Calculated properties

## bixbyite indium oxide, Mg substituting for In next to Zn substituting for In (Mg<sub>In</sub>–Zn<sub>In</sub>), lowest-energy structure taken separately for each charge
DFT-HSE06 results
remark: the pair may not be bound; its two charges lie on unlike sites or axes; not checked against measurements
transition level above the valence band top at a hydrostatic volume change of -1.5% (0/-2): 1.733 eV
transition level above the valence band top at a hydrostatic volume change of +1.5% (0/-2): 1.712 eV
transition level above the valence band top at -2% biaxial strain in the (001) plane in the most favourable orientation (0/-2): 1.783 eV
transition level above the valence band top at +2% biaxial strain in the (001) plane in the most favourable orientation (0/-2): 1.717 eV
transition level above the valence band top at -1% strain under uniaxial stress along [110] in the most favourable orientation (0/-2): 1.745 eV
transition level above the valence band top at +1% strain under uniaxial stress along [110] in the most favourable orientation (0/-2): 1.724 eV

## Be-substituted polar orthorhombic Hf<sub>0.5</sub>Zr<sub>0.5</sub>O<sub>2</sub> with Be on 3.12% of cation sites and 1.56% of the O sites vacant to compensate it, film orientation (111), biaxial strain +2%, one Zr<sub>16</sub>Hf<sub>15</sub>BeO<sub>63</sub> SQS, switching path: uniform, via Pbcm, oxygen through the cation planes
r²SCAN+rVV10 results
remark: this method missed its lab check; real films switch at far lower fields
intrinsic coercive field from the path's steepest slope (forward): 15.3 MV/cm
intrinsic coercive field from the path's steepest slope (backward): 14.5 MV/cm

## HZO (HfZrO<sub>4</sub>) (Pc), C substituting for O next to Mg substituting for Hf (C<sub>O</sub>–Mg<sub>Hf</sub>), polar orthorhombic phase, Hf and Zr in alternate (001) planes, charge -1, spin 1/2, on the O site with 2 Hf and 1 Zr at a mean 2.11 Å, about C1 symmetry, nucleus: Zr with 7 O at 2.02 to 2.28 Å and 1 C at 2.54 Å, 2.54 Å from the atom with the most spin
DFT-HSE06 results
remark: the isotropic part is numerically unsure by about 3 MHz; the isotropic part lacks core polarization
isotropic ⁹¹Zr hyperfine coupling a: 8.26 MHz

## hydroxylated α-Al<sub>2</sub>O<sub>3</sub>(0001) (15.3 bridging OH/nm²), band of the symmetric Si-C stretch of CH3 bonded to Si (one mode per cell) at the reacting site after the step O-H* + SiMe2(NMe2)2 → O-SiMe2(NMe2)* + HNMe2, cell area 1.4 nm²
rev-vdW-DF2 results
remark: the product may have lower forms
mean length of the stretching bonds: 1.885 Å

## the reaction SiH3CH3* → SiH2CH3* + H* on Si-terminated MnP-type RhSi(011) (axes b < a < c) precovered with 10.1 F per nm², 1.58 nm² cell
optB88-vdW//rev-vdW-DF2 results
remark: the same calculation in rev-vdW-DF2 missed its lab check on clean surfaces' barriers; the surface itself rearranges; the layer rearranges into a lower form than its reference; the layer has a lower arrangement that the search missed; counts from the reactant's rearranged layer; may include a further rebuilding of the surface; the barrier may be too low, as DFT didn't follow the whole path
activation barrier from the adsorbed reactant: 0.18 eV

## amorphous phase of In-Ga-Zn-O with 1:4:1 cation stoichiometry, O atom (neighbours Ga at 1.92 Å (which has 4 O), Zn at 1.95 Å (4 O), Ga at 2.00 Å (5 O), Ga at 2.01 Å (4 O); 2.87 Å from the defect) at an O vacancy (charge 0; the missing O was bonded to 2 Ga; nearest metals Ga at 1.7 Å, Ga at 1.7 Å, Zn at 2.7 Å, Ga at 2.9 Å and Zn at 3.1 Å)
DFT-r2SCAN results
remark: such values missed their lab check; a learned potential made the glass
quadrupole coupling C_Q of ¹⁷O: -2.02 MHz
field-gradient asymmetry η: 0.24

## a single Zr adatom on monolayer 1T-ZrS2
HSE06+D3(BJ)//r²SCAN+rVV10 results
remark: the same calculation in r2SCAN+rVV10 missed its lab check on metal adatoms
adsorption energy from the free atom (negative if bound): -5.735 eV

## MoP (P-6m2), Ga migration by the vacancy mechanism, on P's site, paired with a vacancy of P, rich limits set by the pure elements or spontaneous vacancies, ignoring other compounds
PBEsol on r²SCAN geometries results
remark: the same calculation in r2SCAN missed its lab check; diffusion in real samples may be far faster
activation energy of diffusion with equilibrium vacancies (Mo-rich): 3.61 eV
activation energy of diffusion with equilibrium vacancies (P-rich): 5.13 eV

## PtF<sub>6</sub>(g) + 3 HCHO(g) → Pt(s) + 3 CO(g) + 6 HF(g)
r²SCAN+rVV10//rev-vdW-DF2 results
remark: this method missed its lab check, putting depositions too far uphill
electronic reaction energy: -7.40 eV
reaction free energy with each gas at 1 bar (200 °C): -10.82 eV
reaction free energy with each gas at 1 bar (300 °C): -11.51 eV
reaction free energy with each gas at 1 bar (400 °C): -12.20 eV

## zinc telluride (ZnTe) (F-43m), Na_Zn at the Te core of the 30° Shockley partial dislocation, b = 1/6⟨112⟩, ξ ∥ ⟨110⟩, slip plane (111), lowest-energy core configuration found, one defect every 17.3 Å along the line
DFT-r2SCAN results
remark: this method missed its lab check in Si; the core shifts or is rebuilt, so it depends on the defects' spacing; includes the potential of a charged line, which depends on the cell
binding energy to the dislocation (positive if they attract, Fermi level 0.44 eV above the valence band): 1.05 eV
binding energy to the dislocation (positive if they attract, Fermi level 1.64 eV above the valence band): 0.27 eV

## Rh<sub>2</sub>Si (Pnma), off-center N on the Si site
DFT-r2SCAN results
remark: not checked against measurements
formation energy relative to that of N's most stable site (extreme Si-rich limit, where a native defect costs no energy): 2.24 eV
formation energy relative to that of N's most stable site (chemical potentials midway between their two extremes): 0.14 eV

## amorphous-phase InGaZnO<sub>4</sub>, Ga atom (bonded to 4 O; 3.86 Å from the defect) at an O vacancy with one H 2.1 Å away (charge -1; as H on metal; the missing O was bonded to 1 Ga and 2 Zn; the metals nearest to the vacant site are Zn at 1.4 Å, Ga at 1.6 Å, Zn at 2.8 Å, Zn at 3.4 Å and Zn at 3.6 Å)
HSE06 on r²SCAN geometries results
remark: such values missed their lab check; a learned potential made the glass; metals trap two of the electrons, and in HSE06 such forms are almost never as stable as charge +1
quadrupole coupling C_Q of ⁷¹Ga: -17.0 MHz

## the reaction Ta(cyclo[CCHCHCHCH])(Cp)* → Ta(Cp)* + cyclo[CCHCHCHCH]* on N-terminated ε-TaN(10-11)
harmonic transition-state theory on RPBE//rev-vdW-DF2 results
remark: a much lower path may exist
log10 of the backward rate constant in s⁻¹ (300 °C, per site at unit coverages): 1.8

## clean c(4×4)α-reconstructed GaAs(001) surface, reaction PH2C(CH3)3(g) → PHC(CH3)3* + H* (dissociative adsorption; PHC(CH3)3 goes to the Ga atom and H to the As atom) at the two atoms of one dimer (bare Ga and bare As), for the centre dimer of a block in a cell of 1.28 nm²
rev-vdW-DF2//r²SCAN+rVV10 results
remark: r2SCAN+rVV10 missed its lab check on barriers
activation barrier (from the adsorbed state): 1.43 eV
transition-state energy (relative to the separated reactants): 0.33 eV
reverse barrier: 0.82 eV

## H interstitial near the amorphous La<sub>2</sub>O<sub>3</sub>/amorphous SiO<sub>2</sub> interface, on the a-SiO<sub>2</sub> side, 3.5 Å from interface 2, bonds: 1 O at charge +1, 1 Si at charge -1
DFT-HSE06 results
remark: one site in one model; not converged with the cell's size; its depth differs with its charge; this method missed its lab check; includes rebonding
mass-weighted displacement ΔQ between the charge states (+1/-1): 17.7 amu^½ Å

## hydroxylated (001) face of monoclinic-phase HfO<sub>2</sub> bearing 7.6 bridging OH groups per square nanometer, C atom (in C4HF6; bonded to 2 F and C, and to O of the surface) of reacted hexafluorobutadiene (turned into C4HF6 (with H from the slab, on Hf and O)), adsorption density 0.95 nm⁻²
PBEsol ΔSCF on r²SCAN+rVV10 geometries results
remark: its lab check passed, but had no case like this; other products may be lower
core-level C 1s binding energy (from the vacuum level of the adsorbate-free surface, calibrated to one measured line): 296.41 eV

## reaction NH* + O* → OH* + N* on Al/Cu-terminated θ-CuAl2(101)
harmonic transition-state theory on rev-vdW-DF2 results
remark: this method missed its lab check on barriers
log10 of the forward rate constant in s⁻¹ (200 °C, per site at unit coverages): -0.3
log10 of the forward rate constant in s⁻¹ (300 °C, per site at unit coverages): 2.0
log10 of the forward rate constant in s⁻¹ (400 °C, per site at unit coverages): 3.7

## bare zinc-blende ZnS(110), O atom (bonded to Mo, and to Zn of the surface; one of 2 alike) of intact adsorbed MoO2Cl2, adsorption density 0.82 nm⁻²
PBEsol ΔSCF on r²SCAN+rVV10 geometries results
remark: not checked against measurements; less sure, as electrons probably drifted into a level that the hole pulls down
core-level O 1s binding-energy shift (relative to O bonded to Mo in gaseous MoO2Cl2): -1.69 eV

## CuAu-I ordered InGaAs<sub>2</sub>, Sn substituting for In next to an interstitial H atom (Sn<sub>In</sub>–H<sub>i</sub>), In and Ga in alternate (001) planes (the real alloy is mostly random), charge 0, Cs symmetry, local vibrational mode: the 2nd highest of 3, a bend or wag of H across its bond to Sn
DFT-r2SCAN results
isotope shift of the harmonic wavenumber (D in place of the defect's H): -216.3 cm-1
harmonic H/D wavenumber ratio (D in place of the defect's H): 1.407

## pre-reactive complex in the gas-phase reaction of Ga(CH<sub>3</sub>)<sub>3</sub> with CH<sub>3</sub>C(O)OH forming Ga(CH<sub>3</sub>C(O)O)(CH<sub>3</sub>)<sub>2</sub> and CH<sub>4</sub>, in the singlet electronic state
ωB97M-V//ωB97X-D3(BJ) results
remark: not checked against measurements
enthalpy at 298 K relative to the separated reactants: -56.6 kJ/mol

## α-cristobalite SiO2(101) with 4.9 single silanols per nm², band of the torsion of OH bonded to Si (one mode per cell) at the reacting site after the step O-H* + Si(nPr)(OMe)3 → O-Si(nPr)(OMe)2* + MeOH, 1.6 nm² cell
DFT-PBEsol results
remark: not checked against measurements; the product may have lower forms
infrared intensity (per cell, field normal to the surface): 11 km/mol

## w-aluminum nitride, Mo substituting for Al (Mo<sub>Al</sub>), charge +1, spin 1, about C3v symmetry, nucleus: N with 4 Al at 1.87 to 1.90 Å, 4.27 Å from the atom with the most spin, mean of 6 alike
r²SCAN on HSE06 geometries results
quadrupole coupling eQVzz/h of ¹⁴N: -0.08 MHz
net spin on the atom (in its Voronoi cell): 0.002 electrons

## P-3m1 HfS<sub>2</sub> doped with 6.2×10^20 cm^-3 V on Hf sites (4.17% substitution), periodically doped bulk layered solid, neutral dopants, cell held at the pristine r2SCAN+rVV10 size and shape, no spin-orbit interaction
LAK on r²SCAN+rVV10 geometries results
remark: not checked against measurements
computed mean energy of the second-lowest majority-spin V d level in the gap (above the valence band edge): 0.82 eV
computed bottom of the second-lowest majority-spin V d level in the gap (above the valence band edge): 0.78 eV
computed top of the second-lowest majority-spin V d level in the gap (above the valence band edge): 0.83 eV
filling of the second-lowest majority-spin V d level in the gap: 0.0 %
share on V of the second-lowest majority-spin V d level in the gap: 80 %

## intermediate in the aqueous oxidation of the Si-H bond of SiH2(SiH3)-H (a cluster model of silicon) by H2O2 with HF, 3 further explicit waters, etchant at 1 mol/L, its parts already together, multistep oxidation; at this point: adduct
B3LYP-D4/C-PCM results
Si-H distance (bond to the leaving group): 1.584 Å
Si-F distance (new bond): 1.890 Å
angle between the new bond and the bond to the leaving group: 180 degrees

## thermal ALD of HfSi on Si-terminated HfSi(210) (axes b < c < a) from HfF4, then SiH4, then H2, doses: 10 Pa for 2 s then 100 Pa for 10 s then 100 Pa for 10 s, with 5 s purges
a mean-field microkinetic model on optB88-vdW//rev-vdW-DF2 (worse than guessing on published processes) results
remark: this model missed its lab check; some by-products' volatility is assumed; no growth of HfSi; that may be false, as this functional puts deposition too far uphill
net Hf growth per cycle (100 °C): 0.00 atoms/nm²
net Si growth per cycle (100 °C): 0.00 atoms/nm²
net Hf growth per cycle (200 °C): 0.00 atoms/nm²
net Si growth per cycle (200 °C): 0.00 atoms/nm²
net Hf growth per cycle (300 °C): 0.00 atoms/nm²
net Si growth per cycle (300 °C): 0.00 atoms/nm²

## a shorted capacitor of polar (Pca21) Hf0.5Zr0.5O2 (001) between Ta-ended TaN(111) electrodes, 8 cation planes thick, ordered alloy, rock-salt TaN strained to fit the film, abrupt single-domain model, polarization counted from cubic fluorite, with 1/2 O removed and 1/2 F added for each outermost cation at its top interface, polarized away from the top interface
RPBE on r²SCAN+rVV10 geometries results
remark: not checked against measurements
out-of-plane electric field in the film (negative if it opposes the polarization): 3.0 MV/cm

## amorphous In-Ga-Zn oxide (In:Ga:Zn = 10:1:1), In atom (bonded to 6 O; 2.14 Å from the defect) at an O vacancy (charge 0; the missing O was bonded to 3 In; nearest metals In at 2.1 Å, In at 2.2 Å, In at 2.8 Å, In at 3.6 Å and In at 3.6 Å)
DFT-r2SCAN results
remark: such values missed their lab check, which had only other elements; a learned potential made the glass; it may ionize in a larger cell; includes a lasting rearrangement of the glass
quadrupole coupling C_Q of ¹¹⁵In: -257 MHz
field-gradient asymmetry η: 0.48

## Hf0.5Zr0.5O2/SiO2 on Si(001), Hf atom (bonded to 5 O at 1.89 to 2.17 Å; 2.9 Å from the defect's centre; 2.8 Å into the amorphous Hf0.5Zr0.5O2 from the SiO2/Hf0.5Zr0.5O2 interface nearest the channel's lower face) at interstitial H (charge +1; 4.9 Å into the amorphous Hf0.5Zr0.5O2 from the SiO2/Hf0.5Zr0.5O2 interface nearest the channel's upper face) in a stack
HSE06 ΔSCF results
remark: atoms' shifts narrowly missed their lab check; one small model of the interface; a final state kept from drawing electrons into an empty level; the frozen core made Hf's shifts 21% too large in test molecules
core-level Hf 4f binding-energy shift (relative to the mean line inside the amorphous Hf0.5Zr0.5O2 without the defect): 0.18 eV

## amorphous In-Zn mixed oxide with a molar In-to-Zn ratio of 1:5, O atom (bonded to 5 Zn at 2.02 to 2.16 Å), quenched structure 5, no defects
r²SCAN with semicore states results
remark: such values missed their lab check; a learned potential made the glass
quadrupole coupling C_Q of ¹⁷O: 2.26 MHz

## InP (F-43m), S on P's site at the In core of the perfect 60° dislocation, Burgers vector 1/2⟨110⟩, line along ⟨110⟩, glide plane (111), core structure: glide set, with a 5/7 ring and a single period, one defect per 16.7 Å of line
DFT-r2SCAN results
distance from S to its nearest atom (at the core, charge +1): 2.58 Å
Löwdin charge of S (at the core, charge +1): -0.27 e
distance of its best site from the core's centre (charge +1): 4.6 Å
excess Voronoi volume of its best site in the clean core (charge +1): -4.0 %

## 4H-SiC (P63mc), Ca on C's site, 4H polytype, hexagonal (h) C site, charge +2, Ca relaxed off the site, no free-carrier scattering, 1e20 defects/cm³, averaged over directions
HSE06 (partly with r²SCAN force constants) + T-matrix and Boltzmann transport results
remark: the same calculation in r2SCAN missed its lab check on dopants that give free carriers; the defect's scattering is probably a little low; may not be converged in the phonon mesh; rough, as its electronic state depends on the k-points
reduction of the lattice thermal conductivity at 300 K: 69 %
added thermal resistivity at 300 K: 4.6 m K/kW

## monoclinic zirconia (P2<sub>1</sub>/c), In substituting for Zr (In<sub>Zr</sub>), charge 0, spin 1/2, about C1 symmetry, nucleus: O with 2 Zr at 2.04 to 2.11 Å and 1 In at 2.10 Å, 2.72 Å from the atom with the most spin
r²SCAN on HSE06 geometries results
remark: a lower, rearranged state exists
quadrupole coupling eQVzz/h of ¹⁷O: -2.31 MHz
net spin on the atom (in its Voronoi cell): 0.033 electrons